Computed values

| Compound | System | Theory | Remark | Migration barrier of the pair of substitutional Pd and a vacancy on Cu sites (along [-101]) [eV] | Migration barrier of the pair of substitutional Pd and a vacancy on Cu sites (along [1-21]) [eV] |
|---|---|---|---|---|---|
| Pd diffusion along the coincidence interface of Cu(111) with N-terminated WC-type TaN(0001) | 4:3 coincidence cell, rotation angle 30°, TaN strained by -0.6% and -0.6% | r²SCAN | this method missed its lab check; an idealized interface | 1.15 | 1.15 |